DFT results

[PET-OMat-S (machine-learned potential)] Sc₃HfSn₂C₂ in P3m1, neutral V_Sc (site 3 of 3), 32-atom cell, from the pure elements: formation energy E_f = 4.85 eV